Computed values

1. CoPt2Cu2 in P-3m1, No. 164, [0001] axis strained uniaxially by -2.4%: GGA-PBEsol lattice constant a 2.682 Å, lattice constant c 10.27 Å, density 14.96 g/cm³, mean distance to the nearest neighbour 2.529 Å, shortest distance from Pt to its first shell of neighbours 2.575 Å, longest distance from Pt to its first shell of neighbours 2.682 Å
2. ReWS2Se2 in Pm, No. 6: HSE06+D3(BJ) (remark: doubtful: it includes the strain energy of another functional's geometry) formation energy -0.59 eV/atom
3. Au3Al in I4/mmm, No. 139: r2SCAN-L reflectance at 589 nm 69.80 %, refractive index at 589 nm 1.747, extinction coefficient at 589 nm 3.949, refractive index at 193 nm 1.596, extinction coefficient at 193 nm 1.653
4. NbWRu2Rh2 in Imm2: TM density of states within about 0.2 eV of the Fermi level 1.294 states/eV per atom
5. Rh5Co7 in P3m1, No. 156: TM density of states within about 0.4 eV of the Fermi level 1.086 states/eV per atom, spin polarisation near the Fermi level -21.11 %, largest spin moment on one atom 1.959 μB
6. Ca2ZnO3 in Immm, No. 71: HSE06 calculated band gap 4.43 eV
7. CaCoSn2 in P4/nmm, at 6 GPa: HSE06 calculated band gap 0.00 eV
8. Y8ON in C2, No. 5, -1.5% (010) biaxial strain: GGA-PBEsol volume 27.3 Å³/atom
9. CdZn4O5 in I4/mmm, No. 139, -1% (001) biaxial strain: GGA-PBEsol energy relative to the unstrained cell 1.531 meV/atom, mean in-plane stress, positive in tension -2.264 GPa
10. In2AlBAs4 in Amm2, No. 38: PET-MAD-S 1.6 (machine-learned potential) formation energy -0.17 eV/atom
11. iridium monoboride in P-6m2, No. 187: SCAN density of states within about 0.2 eV of the Fermi level 0.351 states/eV per atom, mean Fermi velocity 5.276 10⁵ m/s
12. C6FI2N3O6 in C2, +2% uniaxial strain along [001], other dimensions held: r2SCAN+D3(BJ) energy relative to the unstrained cell 0.635 meV/atom, uniaxial stress, positive in tension 0.613 GPa